{"formula": "reaction AlH3(N(CH3)3)* → AlH2(N(CH3)3)* + H* on Al-terminated θ-CuAl2(001) precovered with 15.7 Al per nm²", "case": "1.46 nm² cell", "xc": "harmonic transition-state theory on rev-vdW-DF2", "remark": "this method missed its lab check on clean surfaces' barriers; may be too fast, as any rise to the separated fragments isn't counted", "log10 of the forward rate constant in s⁻¹ (200 °C)": 11.6, "log10 of the forward rate constant in s⁻¹ (300 °C)": 11.8, "log10 of the forward rate constant in s⁻¹ (400 °C)": 12.0, "log10 of the reaction probability per collision from the gas (300 °C)": 0.0}
{"formula": "Al(CH3)3* → Al(CH3)2* + CH3* on Al-terminated γ-TiAl(110)", "xc": "optB88-vdW//rev-vdW-DF2", "remark": "the same calculation in rev-vdW-DF2 missed its lab check; the top lies below the separated reactants or products", "activation barrier from the adsorbed reactant [eV]": 0.02, "energy of the transition state relative to the gas-phase reactant [eV]": -0.92}